Computed values

GeLi2OS3Yb in Cm, No. 8 by r2SCAN => average Li Bader charge 0.89 e, average Yb Bader charge 1.59 e, average Ge Bader charge 1.66 e, average O Bader charge -1.42 e, average S Bader charge -1.20 e